DFT results

H3PO4-assisted hydrolysis of the Si–O bond in the SiO2 cluster model Si(OSiH3)(OH)2-OH in aqueous solution, microsolvated by 3 extra waters, 1 mol/L etchant, associative route / PBE0-D3(BJ)/SMD//B3LYP-D4 (remark: this method missed its lab check; in ωB97M-V/SMD it lies below a neighboring minimum, so is no barrier from that side) / ΔG at 25 °C from the separated reactants to the first transition state (Si–O bond formation with hydrogen transfer) 64.5 kJ mol⁻¹ / Gibbs free energy of TS2 (Si–O bond cleavage with 2 H transfers) relative to the separated reactants at 25 °C 73.9 kJ mol⁻¹
the reaction MoO2I* → MoOI* + O* on Si-terminated Mo5Si3(110) / r2SCAN+rVV10//rev-vdW-DF2 (remark: the same calculation in rev-vdW-DF2 missed its lab check; the saddle has no imaginary mode on a rigid slab) / reaction barrier measured from the adsorbed reactant 0.57 eV